Calculated properties

Calculations on Hf2TiNi4Si4 (hafnium titanium nickel silicide) (Immm) with TM yield a DOS near EF (about ±0.4 eV) of 0.420 states/eV per atom.
With PBEsol, we obtain for the Mn-Ir-Sn compound MnIr5Sn6 (P-31m) (dopant pair: middle) a DOS near EF (about ±0.4 eV) of 0.508 states/eV per atom, an electron spin polarization in an energy window around EF of -9.29 %, a total magnetic moment per cell of 6.038 μ_B, a maximum local spin moment of 3.232 μ_B and an E(pair) − E(isolated defects) of -0.309 eV.
Calculations on PtNb2S4Se2 (C2/m) with HSE06+D3(BJ) yield a DOS near EF (about ±0.4 eV) of 0.120 states/eV per atom.
With LDA, we obtain for neutral antisite Mn on the Ge sublattice in Mn6BGe2 (P31m) (27 atoms per supercell) a DOS near EF (about ±0.4 eV) of 0.923 states/eV per atom, an electron spin polarization in an energy window around EF of 0.34 %, a total magnetic moment per cell of 52.97 μ_B and a maximum local spin moment of 3.228 μ_B.
With BEEF-vdW, we obtain for a Pt-on-Cu substitution in Ag-Cu-Co-Sn compound Ag3CuCo2Sn2 (R-3m) (1 out of 4) a DOS near EF (about ±0.4 eV) of 0.601 states/eV per atom, an electron spin polarization in an energy window around EF of -35.16 % and a maximum local spin moment of 0.898 μ_B.
With r²SCAN, we obtain for a Pb-on-Sn substitution in AgSn2Sb (silver tin antimonide) (R-3m) (1 out of 14) a DOS near EF (about ±0.4 eV) of 0.426 states/eV per atom.
Calculations on Hf3Ti4C7 (hafnium titanium carbide) (R-3m) with BEEF-vdW yield a DOS near EF (about ±0.4 eV) of 0.165 states/eV per atom.
Calculations on Ti3MnRh2 (P4/mmm) with PBEsol yield a DOS near EF (about ±0.4 eV) of 0.781 states/eV per atom.
Calculations on a Cr-on-Mo substitution in Chevrel-phase SrMo6Se8 (1 out of 12) with HSE06 (remark: doubtful: the cells may differ in a second way, such as a distortion that only some of them made, so their differences needn't come from the stated change) yield a DOS near EF (about ±0.4 eV) of 0.259 states/eV per atom.
With GFN1-xTB (tight binding), we obtain for a neutral Ge vacancy (site 2 of 7) in SnGe11 (Pmm2) (24-atom cell) a DOS near EF (about ±0.4 eV) of 0.337 states/eV per atom.
Calculations on a Ga-on-Sn substitution (site 2 of 2) in TaSn2PtSe8 (tantalum tin platinum selenide) (P3m1) (25% Ga doping) with optB86b-vdW yield a DOS near EF (about ±0.4 eV) of 0.354 states/eV per atom.
With PBEsol, we obtain for a Hg-on-Au substitution in Au-Ag compound AuAg3 (Pnma) (1 out of 8) a DOS near EF (about ±0.4 eV) of 0.256 states/eV per atom.